Computed values

Task: estimate the DFT-r2SCAN result for C on O's site next to Lu on Hf's site in monoclinic HfO2 in P21/c (charge +3, on the O site with 3 Hf at 2.04 to 2.14 Å).
Answer: net Bader charge of one oxygen atom located 4.2 Å from the centre of the defect -1.32 e, net Bader charge of one hafnium atom located 4.4 Å from the centre of the defect 2.60 e, net Bader charge of one hafnium atom located 4.8 Å from the centre of the defect 2.63 e, net Bader charge of one oxygen atom located 5.7 Å from the centre of the defect -1.35 e and net Bader charge of one oxygen atom located 6.2 Å from the centre of the defect -1.34 e

Task: estimate the DFT-r2SCAN result for Nb on Zr's site next to a vacancy of Zr in monoclinic ZrO2 in P21/c (charge -3).
Answer: net Bader charge of one oxygen atom located 3.2 Å from the centre of the defect -1.30 e, net Bader charge of one oxygen atom located 3.3 Å from the centre of the defect -1.36 e, net Bader charge of one zirconium atom located 3.3 Å from the centre of the defect 2.64 e, q_Bader(O) for one atom 3.5 Å from the defect center (lower of 2 distinct values at this distance) -1.35 e, partial charge q from Bader analysis of one O atom 3.5 Å away from the defect center, the higher in signed value of 2 types there -1.27 e and net Bader charge of one zirconium atom located 3.6 Å from the centre of the defect 2.60 e

Task: estimate the r2SCAN on r2SCAN+rVV10 geometries result for a surface O atom (bonded to 3 La, and to Si of the adsorbate; 0.5 Å above the adsorbate-free surface's top heavy atom) beside reacted SiHMe3 (split into C3H9Si (on O) and H (on La)) on unfunctionalized (0001) face of hexagonal La2O3 (θ = 0.83 nm⁻²) (remark: other products may be lower; a little less sure, as it converged slowly).
Answer: O Bader charge (core-hole state, incl. hole charge) -0.92 e

Q: What does DFT-r2SCAN give for a Li–Ge defect pair (Li_i–Ge_Si) in α-quartz O2Si in P3221 (q = -1)?
A: The mean Bader charge per atom for 2 O atoms lying 1.4 Å from the defect center is -1.52 e, the net Bader charge of one oxygen atom located 2.1 Å from the centre of the defect is -1.48 e, the net Bader charge of one oxygen atom located 2.4 Å from the centre of the defect is -1.58 e, the mean Bader charge per atom for 2 Si atoms lying 2.9 Å from the defect center is 3.25 e, the net Bader charge of one oxygen atom located 3.3 Å from the centre of the defect is -1.64 e and the net Bader charge of one silicon atom located 3.4 Å from the centre of the defect is 3.24 e.

Q: What does DFT-r2SCAN give for an Y–La defect pair (Y_Al–La_Al) in corundum (Al2O3) (q = 0)?
A: The net Bader charge of one oxygen atom located 1.4 Å from the centre of the defect is -1.52 e, the net Bader charge of one oxygen atom located 1.8 Å from the centre of the defect is -1.61 e, the net Bader charge of one oxygen atom located 2.1 Å from the centre of the defect is -1.63 e, the net Bader charge of one oxygen atom located 2.5 Å from the centre of the defect is -1.67 e, the net Bader charge of one oxygen atom located 2.7 Å from the centre of the defect is -1.58 e and the net Bader charge of one oxygen atom located 2.8 Å from the centre of the defect is -1.60 e.